DFT results

At the r²SCAN level, Zr6SiTe2 (space group P-62m) shows a ρλ along the worst axis of 29.3 ×10⁻¹⁶ Ω m² and a charge-current spin polarization P$_{j}$ of -7 %. At the r²SCAN level, ScNiPt6 (space group P4/mmm) shows a ρλ along the worst axis of 11.6 ×10⁻¹⁶ Ω m². According to r²SCAN+rVV10, rhombohedral La$_{2}$PtS (space group #166) has a ρλ along the worst axis of 50.4 ×10⁻¹⁶ Ω m². At the r²SCAN level, tetragonal ZrTi$_{2}$PdO (space group #140) shows a ρλ along the worst axis of 22.8 ×10⁻¹⁶ Ω m². At the r²SCAN level, VCo2Pt3 (space group Cmmm) shows a ρλ along the worst axis of 12.5 ×10⁻¹⁶ Ω m² and a charge-current spin polarization P$_{j}$ of 23 %. According to r²SCAN, tetragonal Cu$_{9}$SbAs$_{2}$S$_{12}$ (space group #121) has a ρλ along the worst axis of 431 ×10⁻¹⁶ Ω m². According to r²SCAN, monoclinic Ag$_{7}$Al$_{3}$ (space group #6) has a ρλ along the worst axis of 14.8 ×10⁻¹⁶ Ω m². At the r²SCAN level, Ta3C2As (space group P63/mmc) shows a ρλ along the worst axis of 15.9 ×10⁻¹⁶ Ω m². At the r²SCAN level, monoclinic La$_{3}$Au$_{7}$Ga$_{4}$ (space group #12) shows a ρλ along the worst axis of 27.9 ×10⁻¹⁶ Ω m². According to r²SCAN, trigonal ScMg$_{3}$Zn$_{8}$ (space group #156) has a ρλ along the worst axis of 19.3 ×10⁻¹⁶ Ω m². According to r²SCAN, orthorhombic Sc$_{7}$As$_{2}$Te$_{2}$ (space group #44) has a ρλ along the worst axis of 96.6 ×10⁻¹⁶ Ω m². According to r²SCAN, trigonal Ta$_{3}$MnGa$_{2}$C$_{2}$ (space group #156) has a ρλ along the worst axis of 34.9 ×10⁻¹⁶ Ω m² and a charge-current spin polarization P$_{j}$ of -22 %.